compound	system	method	remark	ε(+1/-1) − E<sub>VBM</sub>, a-ZrO<sub>2</sub> [eV]
interstitial H near the interface of amorphous ZrO2 on amorphous Al2O3	0.6 Å into the amorphous Al2O3 from interface 1, bonded to 1 O at charge +1, bonded to 2 Zr at charge -1	HISS	one site in one model; the same calculation in HSE06 missed its lab check	4.35